Simulation summary

Q: What does LDA give for the (101) face of Ru2ZnAl3 intermetallic (P4/mmm, tetragonal) (11.7 Å film)?
A: The density of states within about 0.2 eV of the Fermi energy is 0.365 states/eV per atom.

Q: What does CHGNet 0.3.0+D3(BJ) (machine-learned potential) give for Al3InPAs3(11-20) surface (P3m1, trigonal) (6.1 Å film)?
A: The E_surf is 0.58 J m-2.

Q: What does r²SCAN give for Sb_Bi (6-fold site) in pilsenite (Bi4Te3) (3.57% Sb)?
A: The lattice parameter a is 4.463 Å, the c-axis length is 43.78 Å, the average distance from the dopant site to its 6 nearest neighbors is 3.133 Å and the ΔV/V (per-atom volumes) is 0.026 %.

Task: estimate the LDA result for La_i[0] in La6SnO12 (lanthanum tin oxide) (R-3, rhombohedral) (38-atom cell).
Answer: density of states within about 0.4 eV of the Fermi energy 0.757 states/eV per atom

Task: estimate the r²SCAN result for Ni substituting for Al in HfFePdAl (I-4m2) (1 in 8).
Answer: ΔE_sub 1.78 eV

Task: estimate the HSE06 result for the (11-20) surface of Nb3VGa2C2 (P3m1) (4.6 Å film) (remark: doubtful: it includes the strain energy of another functional's geometry).
Answer: E_surf 2.49 J m-2

Task: estimate the PET-OMAD-S (machine-learned potential) result for the (110) surface of Hf3ZrRh2 (P4/mmm) (4.6 Å film).
Answer: E_surf 1.46 J m-2

Task: estimate the PBEsol result for the (010) face of Zr2ZnSi (zirconium zinc silicide) (Amm2, orthorhombic) (9.5 Å film).
Answer: E_surf 2.28 J m-2

Task: estimate the PBEsol result for MnNiCu2 (I-4m2).
Answer: formation energy per atom 0.03 eV/atom

Q: What does PBE0 give for Ba4LiAg3Hf2S10 (P1)?
A: The calculated Eg is 2.23 eV.

Q: What does r²SCAN+rVV10 give for a freestanding sheet of ordered PtS0.5Se1.5 (remark: doubtful)?
A: The electron affinity is 4.64 eV.

Task: estimate the PBEsol result for FeHgO (C2/m).
Answer: magnetic moment 0.97 μB/atom

Task: estimate the MS-PBEl result for Y_Zn[0] in Y2AuZn intermetallic (P4/mmm, tetragonal) (32-atom cell).
Answer: density of states within about 0.4 eV of the Fermi energy 0.809 states/eV per atom

Task: estimate the r²SCAN+D4 result for the (11-20) face of RbK2Bi intermetallic (P-6m2, hexagonal) (9.3 Å film).
Answer: ionisation energy 2.66 eV

Q: What does TM give for Sc2In3 intermetallic (P4/m, tetragonal)?
A: The density of states within about 0.4 eV of the Fermi energy is 0.694 states/eV per atom.

Q: What does HSE06 give for the (11-20) face of BaGaAl intermetallic (P-6m2, hexagonal) (13.3 Å film)?
A: The calculated Eg is 0.00 eV.

Task: estimate the PBEsol+D3(BJ) result for a neutral Se vacancy (next to 1 Cd and 3 Mg) in MgCd2Zn2Se5 (R3m) (40-atom cell, from the pure elements) (remark: doubtful: it includes the strain energy of another functional's geometry).
Answer: E_form 3.62 eV

Task: estimate the PBEsol result for Nb substituting for Ta in TaRuPd2 (P4/mmm) (1 in 8).
Answer: density of states within about 0.4 eV of the Fermi energy 0.659 states/eV per atom

Q: What does PBEsol give for NiBa2B2O6 (C2/m, monoclinic)?
A: The formation energy per atom is -2.39 eV/atom.

Q: What does r²SCAN give for Cu_Ag in SrScAgTe3 (strontium scandium silver telluride) (P2_1/m, monoclinic) (1 in 4)?
A: The ΔE_sub is 0.13 eV.

Task: estimate the r²SCAN result for a neutral N vacancy (site 5 of 7) in Ga6AlN7 (Cm) (28-atom cell).
Answer: average outward movement of the atoms coordinating the defect site -0.058 Å and maximum host-atom displacement Δr_max 0.081 Å

Task: estimate the HSE06 result for a (010) surface slab of MnPdTe4 (manganese palladium telluride) (about 8 Å thick ({11-20} on the underlying hexagonal axes), with Fe for the outermost Mn).
Answer: E_vac − EF 4.86 eV

Q: What does HSE06 give for the (110) face of YScIrZn intermetallic (F-43m, cubic) (4.7 Å film) (remark: doubtful: it includes the strain energy of another functional's geometry)?
A: The E_surf is 1.08 J m-2.

Task: estimate the HISS result for Co_Li in ilmenite lithium niobate (25% Co).
Answer: calculated electronic gap between occupied and empty levels 1.756 eV, net magnetic moment of the simulation cell (spin only) 2 μB and maximum atom-resolved spin moment 2.464 μB